DFT results

inverse perovskite Sr3GeO (No. 62) | HSE06 with spin–orbit coupling | intrinsic carrier density at 300 K: 5.8e+12 cm^-3
Sr5Bi2OS (P4/mmm) | r2SCAN with spin–orbit coupling (remark: The undoped crystal's own electrons and holes change the coefficient by 10 μV/K or more up to 10¹⁸ per cm³ at 900 K, and the second set's often at heavier doping and lower temperature too. Those values hang on the gap, and on giving electrons and holes the same relaxation time. r2SCAN usually makes a gap too narrow. HSE06 gives these bands a gap of 0.90 eV) | intrinsic carrier density at 300 K: 4.1e+12 cm^-3
InSb3S6 (No. 11) | r2SCAN with spin–orbit coupling (remark: The undoped crystal's own electrons and holes change the coefficient by 10 μV/K or more up to 10¹⁸ per cm³ at 900 K, and the second set's often at heavier doping and lower temperature too. Those values hang on the gap, and on giving electrons and holes the same relaxation time. r2SCAN usually makes a gap too narrow. HSE06 gives these bands a gap of 1.73 eV) | intrinsic carrier density at 600 K: 6.7e+14 cm^-3
K3BAs2 (No. 15) | HSE06 with spin–orbit coupling | intrinsic carrier density at 900 K: 4e+14 cm^-3
K2Au2SnS4 (No. 2) | r2SCAN with spin–orbit coupling | intrinsic carrier density at 900 K: 4.8e+14 cm^-3
Zn5TeSe4 (No. 119) | HSE06 with spin–orbit coupling | intrinsic carrier density at 900 K: 1.9e+14 cm^-3
Y3CuSiS7 (No. 173) | r2SCAN with spin–orbit coupling | intrinsic carrier density at 900 K: 7.6e+14 cm^-3
zirconium trisulfide (ZrS3) (No. 63) | r2SCAN with spin–orbit coupling (remark: The undoped crystal's own electrons and holes change the coefficient by 10 μV/K or more up to 10¹⁸ per cm³ at 900 K, and the second set's often at heavier doping and lower temperature too. Those values hang on the gap, and on giving electrons and holes the same relaxation time. r2SCAN usually makes a gap too narrow. HSE06 gives these bands a gap of 1.82 eV) | intrinsic carrier density at 600 K: 7.4e+14 cm^-3
Ca4SiN4 (No. 14) | r2SCAN with spin–orbit coupling (remark: The holes are so heavy that they may hop rather than move in bands, which the calculation assumes) | intrinsic carrier density at 900 K: 2.7e+15 cm^-3
YCuOS (P4/nmm) | r2SCAN with spin–orbit coupling | intrinsic carrier density at 900 K: 6.6e+14 cm^-3
ScInSe2 (No. 166) | HSE06 with spin–orbit coupling | intrinsic carrier density at 300 K: 2.4e+15 cm^-3
CaP2 (P21/c) | r2SCAN with spin–orbit coupling (remark: The undoped crystal's own electrons and holes change the coefficient by 10 μV/K or more up to 10¹⁸ per cm³ at 900 K, and the second set's often at heavier doping and lower temperature too. Those values hang on the gap, and on giving electrons and holes the same relaxation time. r2SCAN usually makes a gap too narrow. HSE06 gives these bands a gap of 1.52 eV) | intrinsic carrier density at 600 K: 3e+15 cm^-3 | intrinsic carrier density at 900 K: 2.2e+17 cm^-3
WMoS4 (No. 187) | HSE06 with spin–orbit coupling | intrinsic carrier density at 600 K: 1.9e+14 cm^-3
ThGa2 (No. 191) | HSE06 with spin–orbit coupling | intrinsic carrier density at 300 K: 4.4e+20 cm^-3 | intrinsic carrier density at 600 K: 4.8e+20 cm^-3 | intrinsic carrier density at 900 K: 5.4e+20 cm^-3
CdZn4S5 (P3m1) | r2SCAN with spin–orbit coupling | intrinsic carrier density at 900 K: 1.8e+14 cm^-3
low-temperature monoclinic barium bismuthate (No. 14) | HSE06 with spin–orbit coupling | intrinsic carrier density at 300 K: 2.4e+14 cm^-3